rutile IrO₂(101) surface
functional: r²SCAN+rVV10
work function: 5.4 eV

HfSe [P-6m2], (0001) surface
functional: r²SCAN+rVV10
work function: 5.0 eV

SmZrPt₆(100) surface [Fm3̄m, No. 225]
functional: DFT (r2SCAN)
work function: 4.7 eV

CaMg2Cu2 [Cmmm], (131) surface
functional: DFT (r2SCAN)
work function: 3.4 eV

DyNiSn(210) surface [Pnma, No. 62], no spin
functional: DFT (r2SCAN)
work function: 3.7 eV

La₃AgSn₃(001) surface [C2/m, No. 12]
functional: DFT-PBEsol
work function: 3.7 eV

ZrTi3 [P63/mmc], (20-21) surface
functional: DFT (r2SCAN)
work function: 3.9 eV

ThSi2-type YSi₂(107) surface [I4₁/amd, No. 141]
functional: DFT (r2SCAN)
work function: 3.9 eV
measured: YSi2 (phase not stated): work function = 3.26 eV

YCuSi2 [Cmcm], (131) surface
functional: DFT (r2SCAN)
work function: 4.0 eV

La₂Al₂Sn(201) surface [P4/mbm, No. 127]
functional: DFT (r2SCAN)
work function: 3.4 eV

TaW5 [Cmmm], (100) surface
functional: DFT (r2SCAN)
work function: 4.8 eV

Zr₂InN(101̄1) surface [P6₃/mmc, No. 194]
functional: r²SCAN+rVV10
work function: 3.9 eV